Relaxed structures from a DFT study of the aqueous cleavage of the Si-O bond of Si(OH)3-OB(OH)2 (a cluster model of borosilicate glass) by water (helped by H3PO4); 3 further explicit waters

They can include metastable forms and fragments. Learned potentials proposed many of the starting structures.

The products' complex (1 B, 16 H, 14 O, 1 P and 1 Si atoms, singlet), relaxed in B3LYP-D4 in a continuum of water:
33
pbc="F F F"
O -2.892 2.929 -0.695
B -1.89 2.139 -1.194
O -2.192 1.232 -2.188
O -0.617 2.246 -0.717
Si 0.102 0.658 2.148
O -0.874 -0.43 1.382
O 1.54 0.618 1.385
O -0.567 2.145 2.173
O -0.643 0.379 -4.32
O 2.039 -2.092 -1.174
P 0.945 -1.073 -1.619
O 1.256 0.349 -1.254
O 0.831 -1.344 -3.146
O -0.44 -1.52 -1.005
O 0.285 0.12 3.678
O 1.103 -2.677 3.41
O 2.727 -1.926 1.286
H -2.596 3.522 0.013
H -3.128 1.238 -2.441
H -0.64 -1.123 -0.109
H 1.533 0.624 0.39
H -0.663 2.531 1.279
H -1.256 -0.011 -4.964
H -1.212 0.722 -3.59
H -1.822 -0.433 1.587
H 0.022 1.574 -1.061
H 0.233 -0.679 -3.659
H 0.294 -3.172 3.214
H 0.758 0.652 4.337
H 2.154 -2.368 1.957
H 0.794 -1.779 3.644
H 2.521 -0.977 1.425
H 2.296 -2.073 -0.172
